Simulation summary

Q: What does r²SCAN+D3(BJ) give for ZrTi2Se6 (R-3) (biaxially strained by +1.5% in the (0001) plane)?
A: The strain normal to the (0001) plane is -0.854 %.

Q: What does r²SCAN-L give for ScAlSi (Cmcm)?
A: The calculated band gap is 0.00 eV.

Task: estimate the MS2 result for AcAgOS (P4/nmm).
Answer: hole mass (harmonic mean over directions) 0.554 m_e

Q: What does PBEsol give for HfTa3CN3 (Pm-3m)?
A: The calculated band gap is 0.00 eV.